amorphous In-Zn oxide (In:Zn = 1:3), In atom (with a share of the trapped electrons; neighbours O at 2.19, 2.23, 2.28, 2.35 and 2.39 Å; nearest metal Zn at 2.67 Å; 1.93 Å from the defect) at an O vacancy holding one H (charge -1; as H on metal; the missing O was bonded to 2 In and 2 Zn; nearest metals Zn at 1.9 Å, In at 1.9 Å, Zn at 2.1 Å, In at 2.4 Å and Zn at 2.7 Å) by r2SCAN (remark: not checked against measurements; a learned potential made the glass; it may ionize in a larger cell; metals trap two of the electrons, and in HSE06 such forms are almost never as stable as charge +1; without the cell's charged background, about 0.2 eV higher per unit of positive charge; with the core hole its sign may differ) → initial-state In 1s core-level binding energy shift relative to the In average in the defect-free film 0.22 eV, change in the atom's initial-state In 1s binding energy on introducing the defect 0.28 eV